DFT results

| Compound | Space group | Theory | Lowest optical phonon at the zone centre (negative if imaginary) [cm⁻¹] |
|---|---|---|---|
| tetragonal scandium aluminum arsenide ScAl4As5 | I-4 | GFN1-xTB (tight binding) | 39.18 |